- KTlO2 [R-3m, No. 166]: r2SCAN computed minimum direct band gap with spin-orbit coupling 1.37 eV